crystal; system; method; shortest bond length from Ni to the ligand's carbonyl O [Å]; longest bond length from Ni to the ligand's carbonyl O [Å]; Ni–O(hydroxide) bond distance [Å]; shortest nickel–water bond length [Å]; maximum Ni–O(water) bond length [Å]
[Ni(C₅H₇O₂)(OH)(H₂O)₃] (solvent: water); "octahedral, triplet, ligand bound by 2 carbonyl O; ligand, in any protonation state: acetylacetonate"; B3LYP-D4/C-PCM with no outer waters; 2.012; 2.023; 2.015; 2.143; 2.213